Calculated properties

r²SCAN run on Hf3ZrO8 (#1) finished: net moment = 0.00 μB/atom
r²SCAN run on SrCaFeO3Cl (#129) finished: volume = 15.2 Å³/atom
Boltzmann equation in r2SCAN, with Zn's mass set to 24.3 run on zinc antimonate (#136), temperature: 300, mass of: Zn, mass: 24.3 finished: mean lattice thermal conductivity at 300 K by the Boltzmann equation in r2SCAN, with one element's mass changed = 19.83 W/(m K), lattice thermal conductivity in its best direction at 300 K by the Boltzmann equation in r2SCAN, with one element's mass changed = 22.35 W/(m K), lattice thermal conductivity in its worst direction at 300 K by the Boltzmann equation in r2SCAN, with one element's mass changed = 18.57 W/(m K), ratio of the best direction's lattice thermal conductivity to the worst's at 300 K by the Boltzmann equation in r2SCAN, with one element's mass changed = 1.20, mean lattice thermal conductivity with one isotope of each element at 300 K by the Boltzmann equation in r2SCAN, with one element's mass changed = 20.02 W/(m K), mean width of the phonons, as a share of their frequency, at 300 K by the Boltzmann equation in r2SCAN, with one element's mass changed = 1.05 %
Eliashberg theory (on r2SCAN's linear response, with PBEsol's spin-orbit correction) run on ScHf3N4 (#221) finished: Sommerfeld coefficient γ in r2SCAN, with any correction for spin-orbit coupling = 8.30 mJ/(mol K²), superconducting temperature by anisotropic Eliashberg theory in r2SCAN, with any correction for spin-orbit coupling = 6.0 K, electron-phonon coupling λ = 0.63, superconducting temperature by isotropic Eliashberg theory in r2SCAN, with any correction for spin-orbit coupling = 5.3 K, spread of the superconducting gap over the Fermi surface in r2SCAN, with any correction for spin-orbit coupling = 65 %, London penetration depth without defects in r2SCAN, with any correction for spin-orbit coupling = 31 nm
r2SCANh run on RbLaO2 (R-3m) finished: electronic permittivity = 3.41, lowest optical vibration at Γ = 63 cm⁻¹, highest vibration at Γ, with the longitudinal shift = 482 cm⁻¹
r²SCAN run on cubic dimagnesium silicide finished: lattice thermal conductivity along a at 300 K by the Boltzmann equation in r2SCAN = 12.46 W/(m K), lattice thermal conductivity along b at 300 K by the Boltzmann equation in r2SCAN = 12.46 W/(m K), lattice thermal conductivity along c at 300 K by the Boltzmann equation in r2SCAN = 12.46 W/(m K), free path beyond which half of the heat is carried at 300 K by the Boltzmann equation in r2SCAN = 27.8 nm, mean lattice thermal conductivity with one isotope of each element at 300 K by the Boltzmann equation in r2SCAN = 13.54 W/(m K), share of the heat-carrying phonons' scattering that is by four-phonon collisions at 300 K by the Boltzmann equation in r2SCAN = 8.4 %; vs experiment: thermal conductivity = 7.9 W/(m K) (298 K, lattice part)
r²SCAN run on Ba2(CN2)F2 (Cmce) finished: net moment = 0.00 μB/atom
r²SCAN run on Mg2GaSbO6 (#146) finished: volume = 10.4 Å³/atom
r2SCAN, quasi-harmonic to first order run on Fe3NiP4 (#6) finished: mean linear thermal expansion at 300 K by r2SCAN = 9.8 10⁻⁶/K, mean linear thermal expansion from 300 to 1000 K by r2SCAN = 10.8 10⁻⁶/K, mean Grüneisen parameter at 300 K by r2SCAN = 1.48, thermal pressure coefficient at 300 K by r2SCAN = 4.57 MPa/K
r2SCAN+rVV10 run on (101) Pb3GeO5 surface (#4) finished: surface energy = 0.48 J/m2
r2SCAN, Reuss's bound at 300 K run on Fe7Co (#229) finished: Reuss bulk modulus at 300 K by r2SCAN = 179.4 GPa
r2SCAN+rVV10 run on (021) TmTe5 surface (#63) finished: work function = 4.91 eV
Boltzmann equation in the hybrid HSE06 run on Y5CuS4 (#12) (remark: without scattering by electrons; metallic, and in good metals electrons carry most of the heat; the lattice part leaves out scattering by electrons, so may be too high) finished: ratio of the best direction's lattice thermal conductivity to the worst's at 300 K by the Boltzmann equation in HSE06 = 1.23, lattice thermal conductivity in its worst direction at 300 K by the Boltzmann equation in HSE06 = 10.46 W/(m K), mean lattice thermal conductivity in HSE06 at 300 K = 11.75 W/(m K)
r2SCAN+U+rVV10 run on CoSb(PO4)2 (#2) (remark: the magnetic order is undecided) finished: largest atomic moment = 2.57 μB, magnetisation = 0.12 T, lead of parallel spins over the best other order = -1 meV per magnetic atom
r2SCAN+U run on Ba2NpMoO6 (I4/m) finished: largest atomic moment = 1.77 μB, magnetisation = 0.00 T, lead of parallel spins over the best other order = -9 meV per magnetic atom
r2SCAN+rVV10 run on (110) PbCl2-type barium diiodide surface finished: surface energy = 0.33 J/m2